First-principles data

Ta3VCo2 [Fmm2], +1% uniaxial strain along [001] / r2SCAN meta-GGA / density of electronic states g(E) within roughly 0.2 eV on either side of the Fermi level 0.891 states/eV per atom / energy relative to the unstrained structure 0.799 meV per atom / stress along the uniaxial loading direction (positive for tension) 1.732 GPa